First-principles data

When a two-dimensional (2D) nanosheet of SiBiTe₃ is calculated with HSE06 hybrid DFT, the electron affinity is 3.76 eV.